Calculated properties

compound & space group & theory & real relative permittivity (n² − k²) at 633 nm & ε2 at 633 nm \\
\hline
Ca4Pd2AgAu & R-3m, rhombohedral & r²SCAN & -12 & 8.9 \\
HfNiGa2 & Cmcm, orthorhombic & r²SCAN & 0.99 & 22 \\
Sc2MgCu3 & P-3m1, trigonal & r²SCAN & -5.8 & 7.6 \\
Ba3SrB24 & P4/mmm, tetragonal & r²SCAN & 12 & 1.9 \\
Mg3NbRh4 & Pmmm, orthorhombic & r²SCAN & 1.8 & 25 \\
Au3In2Sn & P2_1/m, monoclinic & r²SCAN & -26 & 16 \\
Ti6GaAs2 & P-62m & r²SCAN & -7.3 & 18 \\
Y2Pd2Pb & P4/mbm, tetragonal & r²SCAN & 1.3 & 18 \\